* triclinic Pd₆Mg₂BAs (P1̄, #2): r²SCAN electric field gradient V_zz at Mg -1.31 ×10²¹ V/m², quadrupole asymmetry parameter for magnesium 0.44, abs(C_Q) for Mg 6.32 MHz, frequency of the uppermost Mg NQR line 1.83 MHz, electric field gradient V_zz at B 0.16 ×10²¹ V/m², quadrupole asymmetry parameter for boron 0.83
* Co2SiO4 (Fd-3m): r²SCAN+U electric field gradient V_zz at O 8.03 ×10²¹ V/m², quadrupole asymmetry parameter for oxygen 0.01, abs(C_Q) for O 4.97 MHz, frequency of the uppermost O NQR line 1.49 MHz
* orthorhombic GaRhGe (Ima2, #46): r²SCAN electric field gradient V_zz at Rh -3.66 ×10²¹ V/m², quadrupole asymmetry parameter for rhodium 0.18, electric field gradient V_zz at Ga -6.73 ×10²¹ V/m², quadrupole asymmetry parameter for gallium 0.41, abs(C_Q) for Ga 27.8 MHz, frequency of the uppermost Ga NQR line 14.3 MHz
* monoclinic RhSr₈Si₂O₁₄ (C2, #5): r²SCAN electric field gradient V_zz at Rh -12.4 ×10²¹ V/m², quadrupole asymmetry parameter for rhodium 0.12, electric field gradient V_zz at Si -0.49 ×10²¹ V/m², quadrupole asymmetry parameter for silicon 0.48